Calculated properties

[r2SCAN] Zr₃Re₅Be (R-3): shear modulus = 80 GPa, Young's modulus = 216 GPa
[r2SCAN] Sc₆Fe₂Al (Immm): largest atomic moment = 2.25 μB, magnetisation = 0.14 T, size of the spin polarisation at Fermi level = 9 %, lead of parallel spins over the best other order = 10 meV per magnetic atom